HfNiGe (F-43m), on the lattice of TiNiGe / PBEsol0 / calculated VBM–CBM gap: 1.6 eV